O interstitial at the SiO$_{2}$/Si$_{0.75}$Ge$_{0.25}$(001) interface (Si$_{0.75}$Ge$_{0.25}$ strained to Si), depth of 2.4 Å in amorphous SiO$_{2}$ from interface 1, 2 Si neighbor(s) in charge state 0, 2 Si neighbor(s) in charge state -2 | TASK (remark: one site in one model; one charge is only metastable; the defect moves or rebonds away from this site; its depth differs with its charge; the same calculation in HSE06 missed its lab check) | transition level above valence band of Si0.75Ge0.25 (0/-1) -0.31 eV